DFT results

Sn on Hf's site next to interstitial H in monoclinic HfO2 (P21/c) (net spin 0 μB at charge +1 and 1 μB at charge 0) was studied in DD-r2SCAN (remark: one charge is never the lowest (negative U); such values missed their lab check), where its classical (Franck-Condon) emission energy for radiative electron capture at charge +1 equals 0.36 eV and its vertical optical transition energy for electron ionization at q = 0 equals 3.02 eV.
Fe replacing Hf in ordered Hf0.5Zr0.5O2 (Pc, monoclinic) (net magnetization 5 μB (q = +1), 6 μB (q = 0)) was studied in HISS (remark: the same atoms are lower as another defect; the spin is unsure; such values missed their lab check), where its classical (Franck-Condon) emission energy for radiative electron capture at charge +1 equals 4.23 eV.
Within HISS, a vacancy on the Ti sublattice in anatase TiO2 (spin state with total moment 2 μB for defect charge 0 and 1 μB for defect charge -1, metastable form of the defect at charge 0) (remark: one charge is never the lowest (negative U); such values missed their lab check) is found to have a classical (Franck-Condon) emission energy for radiative electron capture at charge 0 of 0.52 eV.
Interstitial N in C (Fd-3m, cubic) (net magnetization 1 μB (q = 0), 0 μB (q = -1)) was studied in r²SCAN (remark: such energies were too low in their lab check), where its classical (Franck-Condon) emission energy for radiative electron capture at charge 0 equals 0.81 eV, its vertical optical transition energy for electron ionization at q = -1 equals 0.92 eV, its vertical optical emission energy, defect to valence band, charge -1 before capture equals 3.44 eV and its vertical photoionization energy for hole emission from charge state 0 equals 3.55 eV.
Ru replacing Sn in rutile SnO2 (P4_2/mnm, tetragonal) (net magnetization 3 μB (q = +1), 2 μB (q = 0)) was studied in DD-r2SCAN (remark: such values missed their lab check), where its classical (Franck-Condon) emission energy for radiative electron capture at charge +1 equals 1.37 eV, its vertical optical transition energy for electron ionization at q = 0 equals 2.81 eV, its vertical optical emission energy, defect to valence band, charge 0 before capture equals 1.18 eV and its vertical photoionization energy for hole emission from charge state +1 equals 2.62 eV.
Interstitial N in bixbyite In2O3 (Ia-3) (net spin 2 μB at charge +1 and 1 μB at charge 0) was studied in DD-r2SCAN (remark: the host also self-traps holes; such values missed their lab check), where its vertical optical emission energy, defect to valence band, charge 0 before capture equals 1.53 eV.
The complex formed by Zr replacing Ga and a vacancy on the Ga sublattice in β-Ga2O3 (Ga sites: CN = 4 to O, d_avg = 1.84 Å, and CN = 4 to O, d_avg = 1.84 Å, M = 2 μB (q = 0), 1 μB (q = -1)) was studied in DD-r2SCAN (remark: it has rearranged away from the named sites; one charge is never the lowest (negative U); such values missed their lab check), where its classical (Franck-Condon) emission energy for radiative electron capture at charge 0 equals 1.40 eV and its vertical optical transition energy for electron ionization at q = -1 equals 4.18 eV.
Within HISS, the complex formed by C replacing Si and Hf replacing Si in β-Si3N4 (net magnetization 0 μB (q = 0), 1 μB (q = -1)) (remark: such values missed their lab check) is found to have a classical (Franck-Condon) emission energy for radiative electron capture at charge 0 of 1.84 eV, a vertical optical transition energy for electron ionization at q = -1 of 3.78 eV, a vertical optical emission energy, defect to valence band, charge -1 before capture of 2.85 eV and a vertical photoionization energy for hole emission from charge state 0 of 4.79 eV.